ZrC in Fm-3m, F bound to the Zr vacancy, F next to 5 Zr and 2 C, host C displaced off the lattice sites; r²SCAN+rVV10 on rescaled r²SCAN geometries (remark: not checked against measurements; the lone vacancy reconstructs, with host C displaced off the lattice sites); interstitial F–vacancy binding energy without zero-point correction (positive = attractive): 4.67 eV; F–vacancy binding energy (relative to interstitial F, positive for attraction, with r2SCAN ZPE correction): 4.67 eV
Al3Ni2 in P-3m1, F bound to the Al vacancy, the lowest of the inequivalent Al sites, F next to 2 Al, one Ni atom moved from its own site to a site of Al; RPBE on rescaled r²SCAN geometries (remark: not checked against measurements; includes the vacancy's move to another kind of site); interstitial F–vacancy binding energy without zero-point correction (positive = attractive): 0.65 eV; F–vacancy binding energy (relative to interstitial F, positive for attraction, with r2SCAN ZPE correction): 0.65 eV